Within r2SCAN on HSE06 geometries, Al on Hf's site next to F on O's site in HfO2 in Pca21 (charge +1, spin 1/2, on the O site with 3 Hf at a mean 2.10 Å, about C1 symmetry, nucleus: O with 1 Al at 1.98 Å, 2 Hf at 2.08 to 2.25 Å and 1 O at 2.26 Å, 2.26 Å from the atom with the most spin) (remark: a lower, rearranged state exists; the electron may be partly the host's own) is found to have a ¹⁷O nuclear quadrupole coupling e²Qq/h of -3.82 MHz and a ∫(ρ↑ − ρ↓) dV over the atom's Voronoi cell of 0.302 electrons.